r²SCAN+rVV10 run on Na2CeSnSe4 [P2/m], 119Sn Mössbauer spectrum finished: isomer shift against CaSnO3 or SnO2 (Sn) = 3.07 mm/s, quadrupole splitting (Sn) = 0.09 mm/s, field gradient Vzz (Sn) = 0.94 ×10²¹ V/m², field gradient's asymmetry (Sn) = 0.97
r²SCAN+U run on 4H-Mn2SrBaO6 finished: electron mass (in the ab plane) = 3.2 m_e, electron mass (along c) = 1.2 m_e
DFT (r2SCAN) run on Cr2MoGe [P42/mmc] finished: permittivity at 633 nm (ε1) = 4.1, permittivity at 633 nm (ε2) = 25
DFT (r2SCAN) run on Au5CaGe2 [Immm] finished: formation energy = -0.27 eV per atom
DFT (r2SCAN) run on Mg3Sr [Fm-3m] finished: calculated band gap = 0.00 eV
r²SCAN+U run on CsLi2UCl6 [C2/c] finished: nearest neighbours (Li–Cl) = 2.30 Å, nearest neighbours (U–Cl) = 2.73 Å, nearest neighbours (Cs–Cl) = 3.45 Å
r²SCAN+rVV10 run on CuAsTe2 [Pnma] finished: mean Bader charge (Cu) = 0.19 e, mean Bader charge (As) = 0.13 e, mean Bader charge (Te) = -0.16 e
DFT (r2SCAN) run on ordered Hf0.8Zr0.2Rh [P4/mmm] finished: states at the Fermi level = 0.78 per eV per atom